Simulation summary

According to r2SCAN with the RPA's correction, V_Cu^0 in chalcopyrite copper aluminum selenide has an energy of a vacancy of Cu with the RPA's correction of 0.68 eV.